We ran LAK on r²SCAN geometries on a Ga atom (bonded to 4 O at 1.83 to 1.85 Å) in amorphous InGaZnO4 (defect-free, quenched sample 6) (remark: such values missed their lab check; a learned potential made the glass) and found that its ⁷¹Ga C_Q is 12.5 MHz.